1. B2 CoFe: MACE-MPA-0 (machine-learned potential) energy relative to the CuPt-type phase -117.3 meV atom⁻¹